Simulation summary

Crystal	Functional	Change in entropy from reactants to products at 298 K and 1 bar [J/(mol K)]	ZPE contribution to the enthalpy of reaction [kJ mol⁻¹]
the gas-phase silylation WOCl4 + Si2Cl6 → WO(SiCl3)Cl3 + SiCl4	ωB97X-D3(BJ)	-1.3	0.5